Computed values

K3Sc3HfSe8 in R-3m by r2SCAN with spin–orbit coupling => valence spin splitting 0.00 meV, valence spin splitting coefficient α 0.00 eV Å, conduction spin splitting 0.00 meV, conduction spin splitting coefficient α 0.00 eV Å
Cd2UWO8 in Cmmm by r2SCAN with spin–orbit coupling => valence spin splitting 0.00 meV, valence spin splitting coefficient α 0.00 eV Å, conduction spin splitting 0.00 meV, conduction spin splitting coefficient α 0.00 eV Å
CsYZn2Cl8 in R-3 by r2SCAN with spin–orbit coupling => valence spin splitting 0.00 meV, valence spin splitting coefficient α 0.00 eV Å, conduction spin splitting 0.00 meV, conduction spin splitting coefficient α 0.00 eV Å
PdSeICl in P-1 by r2SCAN with spin–orbit coupling => valence spin splitting 0.00 meV, valence spin splitting coefficient α 0.00 eV Å, conduction spin splitting 0.00 meV, conduction spin splitting coefficient α 0.00 eV Å
RbTl(SeH)2 in I4/m by r2SCAN with spin–orbit coupling => valence spin splitting 0.00 meV, valence spin splitting coefficient α 0.00 eV Å, conduction spin splitting 0.00 meV, conduction spin splitting coefficient α 0.00 eV Å
RaSrF4 in I41/amd by r2SCAN with spin–orbit coupling => valence spin splitting 0.00 meV, valence spin splitting coefficient α 0.00 eV Å, conduction spin splitting 0.00 meV, conduction spin splitting coefficient α 0.00 eV Å
V2O3(SO4)2 in P2_1/c by r2SCAN with spin–orbit coupling => valence spin splitting 0.00 meV, valence spin splitting coefficient α 0.00 eV Å, conduction spin splitting 0.00 meV, conduction spin splitting coefficient α 0.00 eV Å
Rb3Tl2I5 in C2/m by r2SCAN with spin–orbit coupling => valence spin splitting 0.00 meV, valence spin splitting coefficient α 0.00 eV Å, conduction spin splitting 0.00 meV, conduction spin splitting coefficient α 0.00 eV Å